DFT results

[PBE+D3(BJ)] AlB7N8 in Pmm2: lattice constant a = 2.576 Å, lattice constant b = 13.31 Å, lattice constant c = 4.530 Å, density = 2.296 g/cm³, mean distance to the nearest neighbour = 1.477 Å, shortest distance from B to its first shell of neighbours = 1.331 Å
[PBEsol] Cd5HgSe5Te in P3m1: lattice constant a = 4.360 Å, lattice constant c = 21.40 Å, density = 6.060 g/cm³, mean distance to the nearest neighbour = 2.656 Å
[r2SCAN] LiAc4HgGe2 (lithium actinium mercury germanide) in R-3m, +2% uniaxial strain along [0001]: lattice constant a = 5.556 Å, lattice constant c = 28.09 Å, density = 8.365 g/cm³, mean distance to the nearest neighbour = 3.365 Å, shortest distance from Ac to its first shell of neighbours = 3.327 Å, longest distance from Ac to its first shell of neighbours = 3.964 Å
[r2SCAN] ZrTaCN in P4/mmm, -0.8% uniaxial strain along [001]: lattice constant a = 3.192 Å, lattice constant c = 4.539 Å, density = 10.71 g/cm³, mean distance to the nearest neighbour = 2.257 Å, shortest distance from C to its first shell of neighbours = 2.257 Å, longest distance from C to its first shell of neighbours = 2.269 Å
[r2SCAN] ordered ZnSi0.25Ge0.75N2 in P1, +2.4% uniaxial strain along [010]: lattice constant a = 5.395 Å, lattice constant b = 5.564 Å, lattice constant c = 6.289 Å, density = 5.452 g/cm³, mean distance to the nearest neighbour = 1.857 Å, shortest distance from Si to its first shell of neighbours = 1.747 Å
[PBE] ordered Hf0.5Zr0.5GeO4 in I-4, +0.8% biaxial strain in the (001) plane: lattice constant a = 4.952 Å, lattice constant c = 10.57 Å, density = 6.954 g/cm³, mean distance to the nearest neighbour = 1.869 Å, shortest distance from Hf to its first shell of neighbours = 2.159 Å, longest distance from Hf to its first shell of neighbours = 2.274 Å
[PBE] KRbSeBr6 in I-4m2: lattice constant a = 7.624 Å, lattice constant c = 10.76 Å, density = 3.627 g/cm³, mean distance to the nearest neighbour = 2.871 Å
[PBE] ScGa2BN4 in Pm: lattice constant a = 4.879 Å, lattice constant b = 3.131 Å, lattice constant c = 5.623 Å, density = 4.856 g/cm³, mean distance to the nearest neighbour = 1.797 Å, β of the conventional cell = 90.06 °